{"compound": "Cd2TeCl2", "space_group": "P-3m1", "method": "HSE06+D3(BJ)", "formation energy [eV per atom]": -0.85}
{"compound": "MnNi₆Hg", "space_group": "P4/mmm", "method": "vdW-DF", "remark": "doubtful: it includes the strain energy of another functional's geometry", "formation energy [eV per atom]": 0.08}
{"compound": "Zr₅Sn₄", "space_group": "P6₃/mcm", "method": "PBEsol", "formation energy [eV per atom]": -0.69}
{"compound": "CoCd2", "space_group": "Fddd", "method": "PBEsol", "formation energy [eV per atom]": 0.19}
{"compound": "V₂Cr₃Fe", "space_group": "R3̄m", "method": "PBEsol", "formation energy [eV per atom]": 0.02}
{"compound": "InGa2BN4", "space_group": "P-4m2", "method": "MACE-MPA-0 (machine-learned potential)", "formation energy [eV per atom]": -0.27}
{"compound": "W₂Co₃Al", "space_group": "P4/mmm", "method": "TPSS", "remark": "doubtful: it includes the strain energy of another functional's geometry", "formation energy [eV per atom]": -0.18}
{"compound": "CaCuO₂", "space_group": "Pmmn", "method": "r²SCAN", "formation energy [eV per atom]": -1.91}
{"compound": "CoNi₃SiGe", "space_group": "P3m1", "method": "WC", "remark": "doubtful: it includes the strain energy of another functional's geometry", "formation energy [eV per atom]": -0.40}
{"compound": "AlGa3P4", "space_group": "P3m1", "method": "PBEsol", "formation energy [eV per atom]": -0.44}
{"compound": "BaIn₃", "space_group": "Pm3̄m", "method": "r²SCAN", "formation energy [eV per atom]": -0.33}
{"compound": "Sc2Co3Si", "space_group": "P63/mmc", "method": "PBEsol", "formation energy [eV per atom]": -0.67}
{"compound": "Sn₃Pb₅O₈", "space_group": "I4mm", "method": "r²SCAN", "formation energy [eV per atom]": -1.34}
{"compound": "Ti₆IrBi", "space_group": "Pm3̄", "method": "vdW-DF-C09", "formation energy [eV per atom]": -0.36}
{"compound": "Pd₅NiGe₄", "space_group": "Pm", "method": "HSE06", "formation energy [eV per atom]": -0.54}
{"compound": "Bi₄SnS₄", "space_group": "C2/m", "method": "LDA", "remark": "doubtful: it includes the strain energy of another functional's geometry", "formation energy [eV per atom]": -0.27}
{"compound": "TaVO4", "space_group": "Pmn21", "method": "PBEsol", "formation energy [eV per atom]": -2.66}
{"compound": "Y₆Bi₅S", "space_group": "C2/m", "method": "PBEsol", "formation energy [eV per atom]": -1.13}
{"compound": "CsYCl2Br2", "space_group": "R3m", "method": "LDA", "remark": "doubtful: it includes the strain energy of another functional's geometry", "formation energy [eV per atom]": -2.23}
{"compound": "SrNiGa₆", "space_group": "P4/mmm", "method": "PBEsol", "formation energy [eV per atom]": -0.41}
{"compound": "Y₂Sb", "space_group": "P4/nmm", "method": "PBEsol", "formation energy [eV per atom]": -0.89}
{"compound": "ZrMoS₂Te₂", "space_group": "P6̄m2", "method": "SCAN", "remark": "doubtful: it includes the strain energy of another functional's geometry", "formation energy [eV per atom]": -0.73}
{"compound": "HfSSe", "space_group": "P2", "method": "LDA", "formation energy [eV per atom]": -1.09}
{"compound": "InAu₂SnBi", "space_group": "C2/m", "method": "MACE-MPA-0 (machine-learned potential)", "formation energy [eV per atom]": -0.14}
{"compound": "SrBaSb", "space_group": "I4/mmm", "method": "LAK", "remark": "doubtful: it includes the strain energy of another functional's geometry", "formation energy [eV per atom]": -0.88}
{"compound": "Hf₂V₃Cu", "space_group": "R3̄m", "method": "MACE-MPA-0 (machine-learned potential)", "formation energy [eV per atom]": 0.01}
{"compound": "Nb3B4", "space_group": "Immm", "method": "SCAN", "remark": "doubtful: it includes the strain energy of another functional's geometry", "formation energy [eV per atom]": -0.80}
{"compound": "Ni₂TeSe₆", "space_group": "P3̄1m", "method": "TM", "remark": "doubtful: it relaxed to a cell whose proportions differ from the given one's by over 8%", "formation energy [eV per atom]": -0.14}
{"compound": "BaRhIrSi₂", "space_group": "I4̄m2", "method": "LDA", "remark": "doubtful: it includes the strain energy of another functional's geometry", "formation energy [eV per atom]": -0.83}
{"compound": "Ga3PAs2", "space_group": "P-3m1", "method": "vdW-DF", "formation energy [eV per atom]": 0.00}
{"compound": "TiV2C2", "space_group": "R-3m", "method": "r²SCAN", "formation energy [eV per atom]": -0.78}
{"compound": "ZrSn₃S₆Te₂", "space_group": "P3m1", "method": "r2SCAN-L", "remark": "doubtful: it includes the strain energy of another functional's geometry", "formation energy [eV per atom]": -0.64}